Compound, Functional, Remark, Result
Im-3m W(110) on P41212 MgAs4(100), r2SCAN+rVV10, this method failed a lab check: work of separation, work of separation W_sep 2.54 J/m2
SrMg2Sb2(0001)/ilmenite-type CaSnO3(0001) interface, r2SCAN+rVV10, -, work of separation W_sep 1.04 J/m2; shortest interatomic distance across the interface 2.01 Å; interfacial dipole energy 3.39 eV